Within r²SCAN, the (0 0 1) surface of La<sub>8</sub>PdSn<sub>2</sub> in C2/m (6.4 Å thick) is found to have a work function of 3.0 eV. Within PET-OMat-S (machine-learned potential), CdAuSn in F-43m is found to have a volume of 24 Å³/atom. Within HISS, the (1 1 0) surface of MgAl<sub>2</sub>GeO<sub>6</sub> in C2/c (12.5 Å thick) is found to have an ionization energy of 8.2 eV. Within r²SCAN+SOC, SrPd<sub>2</sub>As<sub>4</sub> in I4/mmm is found to have a volume of 23 Å³/atom. Within HSEsol, the (11-20) surface of Zr<sub>2</sub>PbC MAX phase (5.1 Å thick) (remark: doubtful: it includes the strain energy of another functional's geometry) is found to have a surface energy of 2.0 J/m2. Mn substituting for Cd in CdAs2 in I4122 (1 in 16) was studied in r²SCAN, where its substitution energy equals 0.0 eV. Within revTPSS, Li<sub>3</sub>ClI<sub>2</sub> in Imm2 is found to have a hole mass (harmonic mean over directions) of 1.089 m_e. P substituting for Se (site 1 of 3) in Cu3SbSe4 in Pmn21 (1 in 16) was studied in LDA, where its density of states within about 0.4 eV of the Fermi level equals 0.384 states/eV per atom. Within SevenNet-l3i5 (machine-learned potential), TaNiSi in P-62m is found to have a shear modulus (Hill average) of 63.11 GPa, a Young's modulus (Hill average) of 171.4 GPa, an elastic constant C11 of 260.4 GPa, an elastic constant C12 of 149.2 GPa, an elastic constant C13 of 183.8 GPa and an elastic constant C33 of 267.7 GPa. Within HSE06, SbGaS2Te in Cc (remark: doubtful) is found to have a mean electron effective mass of 0.63 m_e. Within HSE06, an O atom occupying a N lattice site (O<sub>N</sub>) (site 7 of 7) in Y<sub>3</sub>Sc<sub>4</sub>N<sub>7</sub> in I4mm (doped with 7.14% oxygen) (remark: doubtful) is found to have a calculated widest gap near the Fermi level of 0.806 eV. The (0 0 1) surface of Pd<sub>2</sub>Ag<sub>5</sub> in C2/c (7.3 Å thick) was studied in r²SCAN, where its mean distance to the nearest neighbour equals 2.760 Å, its distance between the film's outermost nuclei equals 6.657 Å and its shortest distance between two atoms equals 2.727 Å. Within HSE06, Ti<sub>3</sub>VC<sub>3</sub> in Cmcm is found to have a density of states within about 0.4 eV of the Fermi level of 0.308 states/eV per atom. Within PBEsol, Pd substituting for Cu (site 2 of 2) in Cu2GaAlS2Se2 in C2 (1 in 10) is found to have a net spin moment of the cell of 0.944 μB and a largest spin moment on one atom of 0.327 μB. A neutral missing Ti atom (v<sub>Ti</sub>) in Ti<sub>6</sub>Al<sub>2</sub>O in Fm-3m (relative to the pure elements, supercell of 36 atoms) was studied in PBEsol, where its formation energy equals 2.6 eV. Within r²SCAN, the (1 0 0) surface of SrLaAgSe<sub>3</sub> in P2<sub>1</sub>/m (22.9 Å thick) is found to have an electron affinity of 3.8 eV.